First-principles data

HISS run on O interstitial near the amorphous Al2O3/amorphous In3GaZn2O8 interface, a-Al2O3 at 2.3 Å from interface 1, charge state +2: 2 O, charge state -2: 1 Al + 1 In + 1 Zn (remark: one site in one model; a metastable level in HSE06; its depth differs with its charge; the same calculation in HSE06 missed its lab check) finished: defect level (-1/-2) above EV of a-In3GaZn2O8 = 2.48 eV
HISS run on substitutional copper (Cu_In) near the interface in an amorphous HfO2-on-In3GaZn2O8 stack, both layers amorphous, layer: amorphous In3GaZn2O8, distance from interface 2: 0.6 Å, bonded atoms: 6 O (remark: one site in one model; includes a wider rearrangement of the stack; involves a charge at which the stack's own anions bond to each other; not converged with the cell's size) finished: defect level (+1/0) above EV of a-In3GaZn2O8 = 1.87 eV